## GeHfO3 (space group Pm-3m, no. 221)
r2SCAN results
remark: doubtful: two programs disagree under PBEsol
formation enthalpy: -2.33 eV per atom

## Cu2PtNiAl4 (space group Imma)
optPBE-vdW results
remark: doubtful: it includes the strain energy of another functional's geometry
formation enthalpy: -0.50 eV per atom

## Sc4AuAg2Cd (space group R-3m, no. 166)
BEEF-vdW results
formation enthalpy: -0.37 eV per atom

## Zr6NiSn2 (space group P-62m, no. 189)
SevenNet-l3i5 (machine-learned potential) results
formation enthalpy: -0.46 eV per atom

## LaAlP2O6 (space group R-3m, no. 166)
PBEsol results
formation enthalpy: -2.65 eV per atom

## BaSi7P10 (space group P1, no. 1)
SCAN results
remark: doubtful: it includes the strain energy of another functional's geometry
formation enthalpy: -0.37 eV per atom

## Pt2NiCo3 (space group C2/m, no. 12)
PET-OMat-S (machine-learned potential) results
formation enthalpy: -0.03 eV per atom

## palladium monogermanide (space group P6_3/mmc, no. 194)
r2SCAN results
formation enthalpy: -0.33 eV per atom

## lead nickelate (space group Pm-3m, no. 221)
HSE06 results
formation enthalpy: -0.55 eV per atom

## V2Mn3CoSn2 (space group R3m, no. 160)
MACE-MPA-0 (machine-learned potential) results
formation enthalpy: -0.05 eV per atom

## Hg4ZnTe5 (space group R-3m)
vdW-DF-C09 results
formation enthalpy: -0.12 eV per atom

## LaInGeN2O2 (space group P3m1, no. 156)
PBEsol results
formation enthalpy: -1.02 eV per atom

## LiZrIrSn (space group F-43m, no. 216)
r2SCAN results
formation enthalpy: -0.85 eV per atom

## In2HfSe3 (space group P21/m)
rev-vdW-DF2 results
formation enthalpy: -0.83 eV per atom

## HfW2Se8 (space group P-3m1, no. 164)
r²SCAN+D3(BJ) results
formation enthalpy: -0.33 eV per atom

## Sb2S2Se (space group R-3m, no. 166)
SCAN+rVV10 results
formation enthalpy: -0.25 eV per atom

## CoPtNi6Si8 (space group Pm)
r2SCAN results
remark: doubtful: it includes the strain energy of another functional's geometry
formation enthalpy: -0.50 eV per atom

## IrAgCu2Ga4 (space group P3m1, no. 156)
PBEsol results
formation enthalpy: -0.15 eV per atom

## Ir2Rh3Pt2 (space group C2/m, no. 12)
HSE06 results
formation enthalpy: 0.01 eV per atom

## Mn3GeSn2 (space group P6/mmm), spins ferromagnetic
optB88-vdW results
remark: doubtful: it includes the strain energy of another functional's geometry
formation enthalpy: 0.02 eV per atom

## In2Ga3Al3As8 (space group P3m1), P3m1 order with 40% unlike pairs
PBEsol results
formation enthalpy: -0.30 eV per atom

## Pd2GeSe6 (space group C2/m)
SevenNet-0 (machine-learned potential) results
remark: doubtful: it includes the strain energy of another functional's geometry
formation enthalpy: -0.22 eV per atom

## RhSn2 (space group Fddd, no. 70)
r2SCAN results
formation enthalpy: -0.30 eV per atom

## ScNi4Zn (space group F-43m)
OFR2 results
formation enthalpy: -0.41 eV per atom

## HfPtSnS6 (space group Cm, no. 8)
TM results
remark: doubtful: it includes the strain energy of another functional's geometry
formation enthalpy: -0.86 eV per atom

## Na2SiS3 (space group C2/m)
SG4 results
formation enthalpy: -0.95 eV per atom

## YAgO2 (space group P6_3/mmc, no. 194)
r2SCAN results
formation enthalpy: -2.54 eV per atom

## ordered Hf0.5Zr0.25Ti0.25O2 (space group C2/m, no. 12)
MS2 results
remark: doubtful: it includes the strain energy of another functional's geometry
formation enthalpy: -3.54 eV per atom

## Hf3PAs (space group Cmcm)
r2SCAN results
formation enthalpy: -0.91 eV per atom

## Pb2CdSnTe4 (space group Cmmm)
rMS-RPBEl results
remark: doubtful: it includes the strain energy of another functional's geometry
formation enthalpy: -0.30 eV per atom

## SrPd3B (space group Imma, no. 74)
PBEsol results
formation enthalpy: -0.46 eV per atom

## BaLaFeSnO6 (space group Pc, no. 7)
r²SCAN+rVV10 results
remark: not the ground state
formation enthalpy: -2.65 eV per atom